Simulation summary

an orthorhombic RuP2 (010)/monoclinic ScAl3N4 (010) [wurtzite (11-20)] heterostructure, fit 2 was studied in r2SCAN+rVV10 with HSE06 band edges, where its valence band offset (film relative to the substrate) equals 1.89 eV and its conduction band offset (film relative to the substrate) equals -2.11 eV.
P63/mmc WSe2(0001) on R-3m SrNiF6(11-20) was studied in r2SCAN+rVV10 with HSE06 band edges, where its valence band offset (film relative to the substrate) equals 3.55 eV and its conduction band offset (film relative to the substrate) equals 1.13 eV.
Within r2SCAN+rVV10 with HSE06 band edges, a tetragonal SrHBr (001)/cubic Si (110) heterostructure, fit 2 is found to have a valence band offset (film relative to the substrate) of -1.60 eV and a conduction band offset (film relative to the substrate) of 2.06 eV.
Within r2SCAN+rVV10 with HSE06 band edges, a cubic MgRh2O4 (100)/orthorhombic PtGeSe (010) heterostructure is found to have a valence band offset (film relative to the substrate) of -0.791 eV and a conduction band offset (film relative to the substrate) of 1.43 eV.
a cubic Li2Te (110)/hexagonal InGaO3 (10-12) heterostructure was studied in r2SCAN+rVV10 with HSE06 band edges, where its valence band offset (film relative to the substrate) equals 2.94 eV and its conduction band offset (film relative to the substrate) equals 2.57 eV.
P21/c ZnAs2(100) on Pnma Sr2Ge(001) was studied in r2SCAN+rVV10 with HSE06 band edges, where its valence band offset (film relative to the substrate) equals -0.443 eV and its conduction band offset (film relative to the substrate) equals -0.346 eV.
a hexagonal GaN (11-20)/chalcopyrite CaGeN2 (001) heterostructure was studied in r2SCAN+rVV10 with HSE06 band edges, where its valence band offset (film relative to the substrate) equals 0.596 eV and its conduction band offset (film relative to the substrate) equals -0.214 eV.
Within r2SCAN+rVV10 with HSE06 band edges, a HfO2 (001) [Pbca]/pyroxene-type BiGaO3 (100) heterostructure, fit 2 is found to have a valence band offset (film relative to the substrate) of -0.914 eV and a conduction band offset (film relative to the substrate) of 2.15 eV.
Within r2SCAN+rVV10 with HSE06 band edges, a SiC (100) [F-43m]/cubic SrSe (100) heterostructure is found to have a valence band offset (film relative to the substrate) of 0.931 eV and a conduction band offset (film relative to the substrate) of 0.215 eV.
a trigonal La2O3 (0001)/hexagonal Sr3GaN3 (0001) heterostructure was studied in r2SCAN+rVV10 with HSE06 band edges, where its valence band offset (film relative to the substrate) equals -1.79 eV and its conduction band offset (film relative to the substrate) equals 2.06 eV.
F-43m ZnSe(110) on Pm-3m SrTiO3(110), fit 4 was studied in r2SCAN+rVV10 with HSE06 band edges, where its valence band offset (film relative to the substrate) equals 2.06 eV and its conduction band offset (film relative to the substrate) equals 1.07 eV.
an orthorhombic Sr3Sn2O7 (100)/tetragonal Si3Ge (210) [diamond structure (310)] heterostructure was studied in r2SCAN+rVV10 with HSE06 band edges, where its valence band offset (film relative to the substrate) equals -3.39 eV and its conduction band offset (film relative to the substrate) equals -0.0834 eV.
a cubic MgSe (100)/orthorhombic Sr2Si (001) heterostructure was studied in r2SCAN+rVV10 with HSE06 band edges, where its valence band offset (film relative to the substrate) equals -2.18 eV and its conduction band offset (film relative to the substrate) equals -0.435 eV.
a trigonal ZrSe2 (0001)/orthorhombic AlGaN2 (110) [wurtzite (10-10)] heterostructure was studied in r2SCAN+rVV10 with HSE06 band edges, where its valence band offset (film relative to the substrate) equals 1.01 eV and its conduction band offset (film relative to the substrate) equals -2.54 eV.
an orthorhombic CaTiO3 (100)/rhombohedral LiTaO3 (11-20) heterostructure was studied in r2SCAN+rVV10 with HSE06 band edges, where its valence band offset (film relative to the substrate) equals 0.206 eV and its conduction band offset (film relative to the substrate) equals -1.11 eV.
Within r2SCAN+rVV10 with HSE06 band edges, I-42m Cu2ZnGeS4(001) on C2/c BiVO4(010) is found to have a valence band offset (film relative to the substrate) of 2.09 eV and a conduction band offset (film relative to the substrate) of 0.610 eV.